Calculated properties

At the DFT (r2SCAN) level, AlMn5 (space group C2/m, #12) (remark: metallic, and in good metals electrons carry most of the heat) shows a K/μ of 1.14, a longitudinal sound velocity of 5.25 km s⁻¹, a sound velocity vT (shear mode) of 3.34 km s⁻¹, a Debye-averaged speed of sound of 3.67 km s⁻¹, a ΘD of 449 K and a theoretical minimum κL of 1.1 W/m-K. According to DFT (r2SCAN), KDyC2O6 (space group C2/c, #15) has a G of 27.7 GPa, a Young's modulus of 72.5 GPa, a Poisson's ratio (μ) of 0.31, a volumetric mass density of 4.12 g/cc, an inverse volume compressibility of 58.6 GPa and a universal anisotropy index A^U of 4.3. At the r2SCAN+rVV10 level, AuI (space group Cmme, #67) shows an effective hole mass for density of states calculations of 0.46 m_0, a 300 K effective density of valence-band states NV of 7.8e+18 per cm³ and an energy separation between the two highest valence bands of 0.67 eV. According to DFT (r2SCAN), AlMnCoO4 (space group P4122, #91) has an average manganese spin moment with its induced spin polarisation included of 4.97 μ_B. At the DFT (r2SCAN) level, PuPa2Ba3N6 (space group C2/m, #12) shows a magnitude of the spin contribution to the plutonium magnetic moment in the presence of SOC of 3.90 μ_B. According to DFT (r2SCAN), Pt3Pd2Ge2 (space group C2/m, #12) has a lightness (L*) of 76, a CIE a* of 0.00, a CIELAB b* (+ yellow, − blue) of 4 and a colour coordinate C* (CIELAB) of 4. According to DFT (r2SCAN), Na5TeO6 (space group C2/m) has a ρλ along the worst axis of 187 ×10⁻¹⁶ Ω m² and a spin polarization P of the electric current of -100 %. According to r2SCAN+rVV10, C13H8BrNO3S (space group P-1) has an electron effective mass for density of states calculations of 3.2 m_0, a CB effective density of states at room temperature of 1.4e+20 per cm³, an energy distance from the lowest conduction band to the next of 0.01 eV, an effective mass of holes of 2.3 m_0, an effective hole mass for density of states calculations of 4.2 m_0 and a 300 K effective density of valence-band states NV of 2.2e+20 per cm³.